{"formula": "Ti4Pt4Sn3Pb", "sg": "No. 215", "xc": "r2SCANh", "remark": "doubtful: it includes the strain energy of another functional's geometry", "mixing energy relative to TiPtSn and TiPtPb in the F-43m structure [meV/atom]": -0.343}
{"formula": "Ti2Pt2SnPb", "sg": "No. 115", "xc": "MACE-MPA-0 (machine-learned potential)", "mixing energy relative to TiPtSn and TiPtPb in the F-43m structure [meV/atom]": -6.269}